First-principles data

At the r2SCAN+rVV10 with HSE06 band edges level, NaF(001) with an Au(111) overlayer shows an n-type Schottky barrier of 5.02 eV.
At the HSE06 with spin–orbit coupling level, the In0.0625Al0.125Ga0.8125As/In0.75Ga0.25As0.3125P0.6875 heterojunction, (001) orientation, at the in-plane lattice constant of GaAs shows a conduction band offset Ec(In0.75Ga0.25As0.3125P0.6875) − Ec(In0.0625Al0.125Ga0.8125As) of -0.235 eV, a valence band offset Ev(In0.0625Al0.125Ga0.8125As) − Ev(In0.75Ga0.25As0.3125P0.6875) of 0.0928 eV, a computed bandgap of In0.0625Al0.125Ga0.8125As of 1.36 eV and a computed bandgap of In0.75Ga0.25As0.3125P0.6875 of 1.22 eV.
According to r2SCAN+rVV10, rhombohedral MoS2(0001)/cubic LiAlSi(110) has a W_sep of 0.373 J/m², a shortest distance across the interface of 2.65 Å and an interfacial dipole shift of 0.866 eV.
According to r2SCAN+rVV10, cubic Cr(100)/cubic AlP(110) has a shortest distance across the interface of 2.35 Å and an interfacial dipole shift of -0.956 eV.
According to r2SCAN+rVV10, I4/mmm Sr3Ti2O7(001) on Fd-3m Si(100), fit 2 has a shortest distance across the interface of 1.68 Å and an interfacial dipole shift of -3.61 eV.
According to r2SCAN+rVV10 with HSE06 band edges, MgO(001) with a Pt(001) overlayer has an n-type Schottky barrier of 4.20 eV.
According to r²SCAN, an AgSr electrode on SiO2 (remark: a learned potential made the glass) has an effective work function of the metal on the dielectric of 2.93 eV, a work function of the metal surface exposed by separating the interface of 2.48 eV and an ideal work of separation with unrelaxed surfaces of 2.04 J/m².
According to HSE06 with spin–orbit coupling, the Hg0.0625Mg0.9375S0.6875Se0.25Te0.0625/InP heterojunction, (110) orientation, at the in-plane lattice constant of InP (remark: this method failed a lab check: barrier for electrons) has a conduction band offset Ec(InP) − Ec(Hg0.0625Mg0.9375S0.6875Se0.25Te0.0625) of -0.420 eV.
At the r2SCAN+rVV10 level, WS2 on HfSe2 shows an areal binding energy of 15.8 meV Å⁻², an interfacial distance of 3.41 Å and a dipole-induced potential step at the interface of -0.0273 eV.
At the r2SCAN+rVV10 level, hexagonal TaB2(10-12)/cubic KZnF3(100) (remark: this method failed a lab check: work of separation) shows a W_sep of 1.79 J/m².
According to r2SCAN+rVV10, HfO2(010) [Pbca]/triclinic Ca2V2O7(101) has a W_sep of 1.27 J/m², a shortest distance across the interface of 1.79 Å and an interfacial dipole shift of -0.0504 eV.
According to r2SCAN+rVV10, orthorhombic SnS(100)/cubic LaAlO3(110) has a W_sep of 0.642 J/m², a shortest distance across the interface of 2.21 Å and an interfacial dipole shift of 0.163 eV.
According to r2SCAN+rVV10, Nb2O5(100) with an Ag(111) overlayer has a film–substrate separation of 2.31 Å.
At the r2SCAN+rVV10 level, barium tritelluride (BaTe3) in P-42_1m shows an average volume per atom of 35.0 Å^3/atom.
According to r2SCAN+rVV10, tetragonal SnO2(100)/rhombohedral KYS2(10-11) has a W_sep of 0.679 J/m², a shortest distance across the interface of 2.33 Å and an interfacial dipole shift of 1.89 eV.
According to r2SCAN+rVV10, TiN(001) on TiC(110) (rock salt structure) has a film–substrate separation of 2.14 Å.
At the r2SCAN+rVV10 level, monoclinic InNbO4(010)/orthorhombic Ca2Al2O5(010) shows a W_sep of 1.91 J/m², a shortest distance across the interface of 1.84 Å and an interfacial dipole shift of -0.276 eV.
According to r2SCAN+rVV10 with HSE06 band edges, the orthorhombic LaRh(001)/cubic Li2S(111) interface, coincidence cell 2 (remark: this method failed a lab check: a barrier's change between two metals on one substrate) has an n-type Schottky barrier of 1.12 eV and a p-type Schottky barrier of 3.21 eV.
According to r²SCAN, a SbTi electrode on Al2O3 (remark: a learned potential made the glass) has a work function of the metal surface exposed by separating the interface of 4.08 eV and an ideal work of separation with unrelaxed surfaces of 0.682 J/m².
At the r²SCAN level, amorphous SiO2/HfO2 with a mixed-oxide dipole layer (50% Nd, 50% Sr) (remark: a learned potential made the glass) shows a gate threshold voltage shift of -1.01 V, a change in thickness on adding the layer of 2.66 Å and a (E − E_crystalline oxide) per cation of -0.700 eV.
According to r2SCAN+rVV10, rhombohedral Sr3V2O8(01-12)/hexagonal InN(10-10) has a W_sep of 1.50 J/m², a shortest distance across the interface of 2.17 Å and an interfacial dipole shift of -1.55 eV.
At the r²SCAN level, a NbSi2/CdS(10-10) Schottky junction shows an interfacial energy σ of 1.51 J/m².
According to r2SCAN+rVV10, cubic TaC(100)/tetragonal Ga2AsP(100) [zincblende (110)], coincidence cell 3 has a shortest distance across the interface of 2.24 Å and an interfacial dipole shift of -1.12 eV.
At the r2SCAN+rVV10 with HSE06 band edges level, the tetragonal Mo2N(101)/rhombohedral B6As(10-11) interface (remark: this method failed a lab check: a barrier's change between two metals on one substrate) shows an n-type Schottky barrier of 1.44 eV and a p-type Schottky barrier of 1.95 eV.
At the r2SCAN+rVV10 with HSE06 band edges level, orthorhombic BeSiN2(120) grown on TiO2(100) [P4_2/mnm], coincidence cell 2 shows a valence band offset Ev(BeSiN2) − Ev(TiO2) of 1.05 eV and a conduction band offset Ec(BeSiN2) − Ec(TiO2) of 4.18 eV.
At the r2SCAN+rVV10 level, F-43m InSb(110) on P213 FeSi(110) shows a W_sep of 2.00 J/m², a shortest distance across the interface of 2.62 Å and an interfacial dipole shift of -1.24 eV.
At the HSE06 with spin–orbit coupling level, In0.6875Ga0.3125As/In0.1875Al0.125Ga0.6875As on In0.5Al0.5As(001) shows a conduction band offset Ec(In0.1875Al0.125Ga0.6875As) − Ec(In0.6875Ga0.3125As) of 0.334 eV, a valence band offset Ev(In0.6875Ga0.3125As) − Ev(In0.1875Al0.125Ga0.6875As) of 0.0280 eV, a computed bandgap of In0.6875Ga0.3125As of 0.479 eV and a computed bandgap of In0.1875Al0.125Ga0.6875As of 0.842 eV.
According to r2SCAN+rVV10 with HSE06 band edges, 1L GaTe/Re(10-10) (remark: the sheet didn't stay whole; this method failed a lab check: a barrier's change between two contacts, against spectra) has an n-type Schottky barrier of 0.906 eV and a p-type Schottky barrier of 1.22 eV.
According to r2SCAN+rVV10 with HSE06 band edges, tetragonal Bi2O2Se(103) grown on cubic PtAs2(110) has a valence band offset Ev(Bi2O2Se) − Ev(PtAs2) of -0.619 eV and a conduction band offset Ec(Bi2O2Se) − Ec(PtAs2) of -0.386 eV.
At the r2SCAN+rVV10 with HSE06 band edges level, baddeleyite-type ZrO2(001) with a RuAl(110) overlayer shows an n-type Schottky barrier of 1.32 eV.
According to r2SCAN+rVV10, cubic SrO(100)/rhombohedral CaSnF6(11-20) has a W_sep of 0.549 J/m², a shortest distance across the interface of 2.16 Å and an interfacial dipole shift of -0.611 eV.
According to r2SCAN+rVV10, monolayer TiS3 on Nb2CS2 has a work of separation without relaxation of 0.307 J/m², a vertical separation dz at the interface of 3.41 Å, a contact work function of 5.78 eV and a vacuum-level shift ΔE_vac upon sheet adsorption of -0.218 eV.